DFT results

BaPbUCoO6 (F-43m)
functional: DFT (PBEsol)
remark: doubtful: the cell and its end members may not have kept one structure
mixing enthalpy with respect to Fm-3m Ba2UCoO6 and Fm-3m Pb2UCoO6: 0.342 meV per atom